Simulation summary

cubic PaK$_{2}$SbO$_{6}$ [No. 225] was studied in HSE06, where its computed band gap equals 5.07 eV.

monoclinic BiSbI$_{4}$Cl$_{2}$ [No. 12] was studied in r2SCAN+D4, where its energy of formation equals -0.64 eV per atom.

Within r2SCAN+rVV10, cubic KBF$_{4}$ [No. 216] (remark: without LO-TO splitting) is found to have a top optical phonon of 1077 cm⁻¹.

tetragonal AcOCl [No. 129] was studied in PBEsol, where its net moment equals 0.00 μB per atom.

Within HSE06, orthorhombic CuLuPbS$_{3}$ [No. 63] is found to have a computed least direct gap of 2.62 eV, a density of 7.09 g/cm³ and an energy above competing phases of -3 meV/atom. Experiment gives CuLuPbS3 (phase not stated) a density of 7.124 g/cm³ (orthorhombic, calculated from X-ray cell).

monoclinic Cu$_{4}$SBr$_{2}$ [No. 4] was studied in r2SCAN+D4, where its mean electron mass equals 0.28 electron masses.

trigonal SnMg$_{3}$I$_{6}$Cl$_{2}$ [No. 164] was studied in G0W0 from r2SCAN, where its computed band gap by G0W0 to which the spectrum is moved equals 3.84 eV and its computed band gap by G0W0 equals 3.84 eV.

cubic MgLi$_{2}$Sb [No. 216] was studied in r²SCAN, where its width of the clear window above the lowest plasmon equals 0.00 eV, its width of the hyperbolic range of photon energy equals 0.00 eV, its chroma C* equals 36, its lightness L* equals 62, its redness a* equals 36 and its yellowness b* equals -6.